(11-1)-oriented Cs2SiO2S surface [C2/m, #12] by r2SCAN+rVV10 => surface energy per unit area 0.24 J/m2
(121)-oriented orthorhombic perovskite calcium zirconium trioxide surface by r2SCAN meta-GGA => surface energy per unit area 1.37 J/m2
(111)-oriented Zr5Rh surface [Cmcm, #63] by r2SCAN meta-GGA => surface energy per unit area 1.81 J/m2
Sr3Bi2O6 [I4/mmm], (110) surface by r2SCAN meta-GGA => surface energy per unit area 0.02 J/m2